Relaxed structures from a DFT study of the gas-phase abstraction ReCl5 + CH3 → ReCl4 + CH3Cl

They can include metastable forms and fragments. Learned potentials proposed many of the starting structures.

The products' complex (1 C, 5 Cl, 3 H and 1 Re atoms, quartet), relaxed in ωB97X-D3(BJ):
10
pbc="F F F"
Re -0.658 -1.345 0.5
Cl -1.187 -3.513 0.382
Cl -1.863 -1.011 2.414
Cl -1.882 -0.49 -1.155
Cl 0.127 1.009 1.027
Cl 1.314 -1.627 -0.646
C 0.931 1.655 -0.433
H 0.261 1.472 -1.281
H 1.88 1.124 -0.556
H 1.075 2.725 -0.252
